DFT results

When MeSH adsorbed on amorphous SiO2 with 4.1 Si-CH3 per nm² (molecular adsorbate, areal density 0.69 nm⁻²) is calculated with r²SCAN+rVV10 (remark: not checked against measurements; one small patch, and a learned potential made the glass), the adsorption energy (negative if bound) is -0.46 eV.